First-principles data

Q: What does DFT-r2SCAN give for VIrO4 (space group I4_1md)?
A: The enthalpy of formation is -1.77 eV atom⁻¹.

Q: What does DFT-HSE06 give for OsMg2TlO6 (space group R-3)?
A: The calculated minimum direct band gap is 2.37 eV, the ρ is 7.84 g/cm3 and the energy above the lowest-energy combination of other phases is 69 meV per atom.

Q: What does DFT-r2SCAN give for Li7O2 (space group P21/m)?
A: The V/N is 12.7 Å3/atom.

Q: What does r²SCAN+rVV10 give for a (110) slab of TiMn2Ge (space group Fm-3m)?
A: The WF is 4.29 eV.